Calculated properties

Compound  Symmetry  System  Functional  Computed VBM–CBM gap [eV]
HgP2  P21/c  on the lattice of ZnP2  PBE  0.6